DFT results

Compound & Space group & Method & Difference between the direct and fundamental band gaps (HSE06+SOC) [eV] & Decrease in the HSE06 bandgap on including SOC [eV] \\
\hline
ordered BeTe$_{0.25}$Se$_{0.75}$ & R3m, No. 160 & HSE06 with spin-orbit coupling & 1.29 & 0.30 \\
cesium tin trichloride & Pnma, No. 62 & HSE06 with spin-orbit coupling & 0.00 & 0.32 \\
Bi$_{2}$Ca$_{4}$O & I$\bar{4}$2d, No. 122 & HSE06 with spin-orbit coupling & 0.16 & 0.32 \\
beryllium telluride & P4$_{2}$/mnm, No. 136 & HSE06 with spin-orbit coupling & 0.28 & 0.31 \\
Bi$_{4}$Y$_{2}$O$_{8}$Te & I4/mmm, No. 139 & HSE06 with spin-orbit coupling & 0.79 & 0.33 \\
BiSn$_{2}$Pt$_{3}$Hf$_{2}$Lu & Imm2, No. 44 & HSE06 with spin-orbit coupling & 0.36 & 0.12 \\
Ge7As & P-3m1 & HSE06 with spin-orbit coupling & 0.44 & 0.00 \\
ZnMg$_{2}$P$_{2}$ & I$\bar{4}$2d, No. 122 & HSE06 with spin-orbit coupling & 0.00 & 0.00 \\
Li2BiSbSe4 & R-3m & HSE06 with spin-orbit coupling & 0.00 & 0.48 \\
Be$_{8}$Zn$_{2}$PoTe$_{9}$ & Cm, No. 8 & HSE06 with spin-orbit coupling & 0.13 & 0.34 \\
Pb$_{2}$Na$_{2}$TeSe$_{2}$ & R$\bar{3}$m, No. 166 & HSE06 with spin-orbit coupling & 0.00 & 0.65 \\
InGaAs2 & P-4m2 & HSE06 with spin-orbit coupling & 0.00 & 0.12 \\
NaHgCl3 & Pnma & HSE06 with spin-orbit coupling & 0.22 & 0.02 \\
Si$_{3}$SbBr & P3m1, No. 156 & HSE06 with spin-orbit coupling & 0.46 & 0.19 \\
BaMgSbF & P4/nmm & HSE06 with spin-orbit coupling & 0.00 & 0.22 \\
ordered Mg$_{0.25}$Hg$_{0.25}$Cd$_{0.5}$Se & I$\bar{4}$2m, No. 121 & HSE06 with spin-orbit coupling & 0.00 & 0.13 \\